First-principles data

| crystal | symmetry | method | result | experimental value |
|---|---|---|---|---|
| NbFe$_4$Au | F-43m | r²SCAN | mass density 10.51 g/cm3; ⟨d$_{NN}$⟩ 2.555 Å; unit cell dimension a 6.872 Å; ⟨d$_{NN}$⟩ (Nb site, 16-fold coordination) 2.879 Å | - |
| CaAg$_5$Si | P4/mmm | r²SCAN | mass density 7.380 g/cm3; ⟨d$_{NN}$⟩ 2.741 Å; unit cell dimension a 4.420 Å; lattice parameter c 6.997 Å; d$_{avg}$ (Ag site to first-shell neighbours) 2.890 Å | - |
| LiCuZnSnS$_2$Se$_2$ | P1 | r²SCAN | mass density 4.499 g/cm3; ⟨d$_{NN}$⟩ 2.363 Å; unit cell dimension a 5.558 Å; cell length b 5.561 Å; lattice parameter c 6.890 Å; average bond length from Cu to its 4 closest atoms 2.359 Å | - |
| BaCuSnGe$_2$ | I4mm | r²SCAN | mass density 6.643 g/cm3; ⟨d$_{NN}$⟩ 2.759 Å; unit cell dimension a 4.699 Å; lattice parameter c 10.52 Å; ⟨d$_{NN}$⟩ (Cu site, 5-fold coordination) 2.576 Å | - |
| Cs$_3$Ag$_3$As$_2$ | R-3m | r²SCAN | mass density 5.423 g/cm3; ⟨d$_{NN}$⟩ 3.011 Å; unit cell dimension a 6.465 Å; lattice parameter c 22.13 Å; ⟨d$_{NN}$⟩ (As site, 3-fold coordination) 2.544 Å | - |
| Ru2HfSi | P4/mmm | r²SCAN | mass density 11.71 g/cm3; ⟨d$_{NN}$⟩ 2.662 Å; average bond length from Si to its 8 closest atoms 2.662 Å; average bond length from Hf to its 8 closest atoms 2.662 Å | - |
| Cs$_2$CaCd$_2$S$_4$ | C2/m | r²SCAN | mass density 4.151 g/cm3; ⟨d$_{NN}$⟩ 2.787 Å; unit cell dimension a 16.05 Å; cell length b 4.238 Å; lattice parameter c 8.142 Å; conventional unit cell angle β 107.8 ° | - |
| K$_6$B$_2$As$_3$P | P1 | r²SCAN | mass density 2.320 g/cm3; ⟨d$_{NN}$⟩ 2.495 Å; unit cell dimension a 6.555 Å; cell length b 6.571 Å; lattice parameter c 9.160 Å; mean nearest-neighbour distance of P 1.764 Å | - |
| Cs$_2$TeBr$_4$I$_2$ | I4/mmm | r²SCAN | mass density 4.356 g/cm3; ⟨d$_{NN}$⟩ 3.062 Å; unit cell dimension a 8.105 Å; lattice parameter c 11.22 Å; ⟨d$_{NN}$⟩ (Cs site, 8-fold coordination) 4.013 Å | - |
| BaLaRuO$_4$ | I4mm | r²SCAN | mass density 7.192 g/cm3; ⟨d$_{NN}$⟩ 2.170 Å; unit cell dimension a 3.988 Å; lattice parameter c 12.82 Å; ⟨d$_{NN}$⟩ (Ru site, 5-fold coordination) 2.017 Å | - |
| Ag$_4$RhCu | I422 | PBEsol | mass density 10.25 g/cm3; ⟨d$_{NN}$⟩ 2.600 Å; unit cell dimension a 6.292 Å; lattice parameter c 4.895 Å; ⟨d$_{NN}$⟩ (Ag site, 15-fold coordination) 3.026 Å | - |
| Ir (iridium) | R-3m | r²SCAN | mass density 22.41 g/cm3; ⟨d$_{NN}$⟩ 2.706 Å; unit cell dimension a 2.722 Å; lattice parameter c 19.98 Å; ⟨d$_{NN}$⟩ (Ir site, 12-fold coordination) 2.721 Å | Ir (fcc, Fm-3m): density = 22.5 g/cm³ (293 K) |
| Mg$_2$BiSbO$_6$ | R-3 | r²SCAN | mass density 5.997 g/cm3; ⟨d$_{NN}$⟩ 2.042 Å; unit cell dimension a 5.281 Å; lattice parameter c 16.35 Å; ⟨d$_{NN}$⟩ (Mg site, 3-fold coordination) 2.024 Å | - |
| PbSn$_3$Se$_3$S | Amm2 | r²SCAN | mass density 6.271 g/cm3; ⟨d$_{NN}$⟩ 2.860 Å; unit cell dimension a 4.227 Å; cell length b 12.03 Å; lattice parameter c 8.669 Å; average bond length from Se to its 6 closest atoms 3.043 Å | - |
| Pt2AuCu3 | P4/mmm | r²SCAN | mass density 15.69 g/cm3; ⟨d$_{NN}$⟩ 2.600 Å; unit cell dimension a 3.051 Å; lattice parameter c 8.845 Å; ⟨d$_{NN}$⟩ (Pt site, 14-fold coordination) 2.775 Å | - |
| Cs$_2$NaAlBr$_6$ | Fm-3m | r²SCAN | mass density 4.076 g/cm3; ⟨d$_{NN}$⟩ 2.829 Å; unit cell dimension a 10.90 Å; ⟨d$_{NN}$⟩ (Al site, 6-fold coordination) 2.521 Å | - |